Calculated properties

compound	system	theory	remark	result
thermal ALD of NiSi on Ni/Si-terminated NiSi(010) (axes b < a < c) from NiCp(NO), then SiH3CH3	doses: 10 Pa for 2 s then 100 Pa for 10 s, with 5 s purges	a mean-field microkinetic model on r²SCAN+rVV10//rev-vdW-DF2 (worse than guessing on published processes)	this model missed its lab check; growth from the precursor alone may be false; the model has no sink for the precursor's carbon, so any that stays limits growth; no growth of NiSi, with solid Si3N4 favoured; that may be false, as this functional puts deposition too far uphill	net Ni growth per cycle (100 °C) 0.00 atoms/nm²; net Si growth per cycle (100 °C) 0.017 atoms/nm²; net Ni growth per cycle (200 °C) 0.00 atoms/nm²; net Si growth per cycle (200 °C) 0.00 atoms/nm²; net Ni growth per cycle (300 °C) 0.00 atoms/nm²; net Si growth per cycle (300 °C) 0.0051 atoms/nm²
thermal ALD of Ni on Ni(111) from Ni(Me-amd)2, then NH3	doses: 10 Pa for 2 s then 100 Pa for 10 s, with 5 s purges, Me-amd: N,N'-dimethylacetamidinate	a mean-field microkinetic model on rev-vdW-DF2 (worse than guessing on published processes)	this model missed its lab check; the model has no sink for the precursor's carbon, so any that stays limits growth; saturation is unsure, as dense layers rebuild the surface; self-limited growth	net Ni growth per cycle (400 °C) 3.0 atoms/nm²